Simulation summary

When Au2 In1 Sb1 Sn2 (P4̄m2) is calculated with GGA-PBEsol, the electronic density of states near the Fermi level (within about 0.2 eV) is 0.420 states/eV per atom, the unscreened plasma energy averaged over polarisation directions is 6.089 eV, the free-carrier plasma energy in the ab plane is 5.853 eV, the free-carrier plasma energy in the c direction is 6.535 eV, the direction-averaged ρλ is 13.15 10⁻¹⁶ Ω m² and the basal-plane resistivity scaling figure of merit (ρ_0λ) is 13.83 10⁻¹⁶ Ω m². We ran GGA-PBEsol on half-Heusler ZrRhBi (+2% biaxial strain in (001), no Poisson relaxation) (remark: without LO-TO splitting) and found that its highest phonon wavenumber at q = 0 (without LO–TO splitting) is 182 cm⁻¹. We ran PET-MAD-S 1.6 (machine-learned potential) on IrRhCuSi (F-43m) and found that its Voigt–Reuss–Hill shear modulus is 81.81 GPa, its modulus of elasticity (Hill average) is 220.1 GPa, its elastic stiffness c11 is 326.4 GPa, its elastic stiffness c12 is 191.5 GPa, its elastic stiffness c44 is 93.10 GPa and its Poisson's ratio (Hill) is 0.345. We ran HSE06 on Mo2 Pb1 Sn3 (Fmm2) and found that its formation enthalpy is 0.12 eV atom⁻¹. When NiAs-type scandium monotelluride ((112̄0) biaxial strain, ε = +2%) is calculated with GGA-PBEsol, the min. optical phonon freq. at Γ (imag. as negative) is 114.0 cm⁻¹. We ran LDA on Au3TaSe4 (P-43m) and found that its bulk modulus B_0 is 38 GPa. We ran PET-OMat-S (machine-learned potential) on La2PtAg (P4/mmm) and found that its atomic volume is 26.4 Å³ per atom. When Mg1 Rh2 Zn1 Zr2 (Imma) is calculated with HSE06, the computed E_g is 0.00 eV. When Br4 Cl1 I1 La2 (Amm2) (pressurized to 1 GPa) is calculated with MVS, the computed minimum direct band gap is 2.986 eV. We ran vdW-DF3-opt2 on Au1 Bi1 Ca2 (Immm) and found that its atomic volume is 26.5 Å³ per atom. When Ca6 F1 N1 Pb1 Sn1 (F4̄3m) is calculated with HSE06, the atomic volume is 23.8 Å³ per atom. We ran r²SCAN on Br3 Cl1 Cs2 Hg1 (Immm) ((100) biaxial strain, ε = -0.5%) and found that its unit-cell edge length a is 5.545 Å, its lattice parameter b is 5.586 Å, its c-axis lattice parameter is 17.47 Å, its theoretical density is 4.553 g/cm3, its mean nearest-neighbour (NN) spacing is 3.005 Å and its smallest first-neighbour distance of chlorine is 2.772 Å. When LaNiO3 (Imma) (+1.5% shear strain between [010] and [001]) is calculated with GGA-PBEsol, the min. optical phonon freq. at Γ (imag. as negative) is 82.12 cm⁻¹. We ran rVV10 on La2Te2S (R-3m) and found that its computed E_g is 0.92 eV. We ran rigid-ion Morse (force field) on Ca3 O4 Zn1 (Cmmm) and found that its Voigt–Reuss–Hill shear modulus is 62.95 GPa, its modulus of elasticity (Hill average) is 161.9 GPa, its Poisson's ratio (Hill) is 0.286, its longitudinal wave speed c_L in a polycrystal is 7.141 km s⁻¹, its transverse acoustic velocity v_T in polycrystalline form is 3.909 km s⁻¹ and its θ_D^el is 558.0 K. When AgInTeSe (P1) is calculated with GGA-PBEsol, the bulk modulus B_0 is 65 GPa. We ran HSE06 on Hf1 Li2 Zn3 (P4/mmm) and found that its min. optical phonon freq. at Γ (imag. as negative) is 83.96 cm⁻¹. We ran evGW0@r2SCAN on As1 Mg2 P1 Sr1 (P3m1) (constrained to the CaMg₂PAs lattice) and found that its computed E_g is 2.18 eV. We ran SCAN+rVV10 on Cr7 Mo1 (I4/mmm) ((001) biaxial strain, ε = +1%) and found that its electronic density of states near the Fermi level (within about 0.2 eV) is 0.609 states/eV per atom, its energy difference ΔE with respect to the unstrained lattice is 4.269 meV/atom and its average of the two in-plane principal stresses (tension taken as positive) is 5.830 GPa. We ran HSE06 on VWC (P31m) and found that its electronic density of states near the Fermi level (within about 0.2 eV) is 0.379 states/eV per atom. When B1 In1 P1 Sb1 (R3m) is calculated with SevenNet-0 (machine-learned potential) (remark: doubtful: it relaxed to a cell whose proportions differ from the given one's by over 8%; without LO-TO splitting), the highest phonon wavenumber at q = 0 (without LO–TO splitting) is 563 cm⁻¹. When AgGa2Zn5 (I4/mmm) is calculated with PET-MAD-S 1.6 (machine-learned potential) (remark: without LO-TO splitting), the highest phonon wavenumber at q = 0 (without LO–TO splitting) is 188 cm⁻¹. When In2 N1 Zr2 (R3̄m) is calculated with HSE06, the formation enthalpy is -0.93 eV atom⁻¹. When As1 O3 Sc1 (R3m) is calculated with HSE06+BSE, the binding energy of the lowest zero-momentum exciton is 0.907 eV, the lowest bright exciton energy is 5.065 eV and the n at 589 nm including e–h interaction is 2.157.